Simulation summary

| compound | space group | system | method | remark | result |
|---|---|---|---|---|---|
| MgNi2In4 | R-3m | (10-11) surface, 11.1 Å film | GGA-PBEsol | - | DOS within ~0.2 eV of E_F 0.559 states/eV per atom |
| GaCo3Fe2 (10-10) surface | P-3m1 | film 10.3 angstroms in thickness | DFT-LDA | - | DOS within ~0.2 eV of E_F 0.702 states/eV per atom; spin polarization ratio near the Fermi energy -40.62 %; maximum site-projected spin moment 2.916 Bohr magnetons |
| AgAuLaGe2 | I-4m2 | - | HISS | - | DOS within ~0.2 eV of E_F 0.207 states/eV per atom |
| Cu5Au (100) surface | Cmmm | film 11.0 angstroms in thickness | r²SCAN+D3(BJ)+SOC | - | DOS within ~0.2 eV of E_F 0.294 states/eV per atom |
| Pd2PtGe2 | Cmc21 | (100) surface, 7.6 Å film | HSE06 hybrid DFT | doubtful | DOS within ~0.2 eV of E_F 0.270 states/eV per atom |
| Ga10PdSr2 (101) surface | I4/mmm | film 4.3 angstroms in thickness | r²SCAN+rVV10 | - | DOS within ~0.2 eV of E_F 0.457 states/eV per atom |
| FGT | P6_3/mmc | freestanding sheet, 1L | r²SCAN+D3(BJ) | - | DOS within ~0.2 eV of E_F 0.452 states/eV per atom; spin polarization ratio near the Fermi energy 28.10 %; maximum site-projected spin moment 2.818 Bohr magnetons |
| L10 PtV (110) surface | - | film 17.0 angstroms in thickness | r2SCAN meta-GGA | - | DOS within ~0.2 eV of E_F 0.843 states/eV per atom |
| CuAg3 (11-20) surface | R-3m | film 12.7 angstroms in thickness | GGA-PBEsol | - | DOS within ~0.2 eV of E_F 0.297 states/eV per atom |
| ScPdCuSn | F-43m | (110) surface, 4.5 Å film | GGA-PBEsol | - | DOS within ~0.2 eV of E_F 0.611 states/eV per atom |
| Ru2LaSi2N (100) surface | I4/mmm | film 6.1 angstroms in thickness | HSE06 hybrid DFT | - | DOS within ~0.2 eV of E_F 0.308 states/eV per atom |
| AlZn2Au2 | - | (010) thin film, thickness ≈ 14 Å, indices referred to the ordered cell, Ni substituted for the outermost Au | r2SCAN meta-GGA | doubtful: the cells may differ in a second way, such as a distortion that only some of them made, so their differences needn't come from the stated change | DOS within ~0.2 eV of E_F 0.326 states/eV per atom |
| SnTiZr | P-62m | - | r2SCAN meta-GGA | - | DOS within ~0.2 eV of E_F 0.612 states/eV per atom |
| Ni2AgIn | P-3m1 | (10-10) surface, 5.8 Å film | DFT-LDA | - | DOS within ~0.2 eV of E_F 1.039 states/eV per atom |
| FeN2 | Pnnm | (010) surface, 6.8 Å film | TM | - | DOS within ~0.2 eV of E_F 0.484 states/eV per atom |
| CuYAs2 | I4/mmm | - | GGA-PBEsol | - | DOS within ~0.2 eV of E_F 0.201 states/eV per atom; arithmetic mean of the Voigt and Reuss shear moduli 60.38 GPa; isotropic Young's modulus in the Voigt–Reuss–Hill (VRH) scheme 150.8 GPa; c11 187.7 GPa; c12 65.51 GPa; c13 64.52 GPa |